| Compound | Symmetry | Case | Theory | Effective polar optical phonon energy [meV] |
|---|---|---|---|---|
| tetragonal TlSe | I4/mcm, #140 | temperature: 300, carriers: electrons, doping: 19 | phonons at Γ and the response to a field (r2SCAN+rVV10) | 12 |